DFT results

We ran HSE06 ΔSCF on r²SCAN geometries on N on As's site next to Zn on Ga's site in zinc-blende GaAs (F-43m) (charge -1, atom: Zn with 1 N at 2.12 Å and 3 As at 2.51 Å, part of the defect) (remark: such values missed their lab check, which had only other elements; one k-point can split like atoms by about 0.3 eV) and found that its Zn 2p XPS chemical shift vs. Zn on the Ga site (q = -1) is 0.21 eV.